Simulation summary

formula	system	functional	remark	EB(Co 2p3/2) (EF = 0, calibrated to one experimental line) [eV]
Co(0001), with a full layer of H in fcc hollows	surface Co atom (bonded to 3 H and 9 Co; level with the surface's top heavy atom; one of 16 alike)	RPBE ΔSCF on r²SCAN+rVV10 geometries	its calibration, in a metal, may not carry over; about the mean of a spin-split line	778.26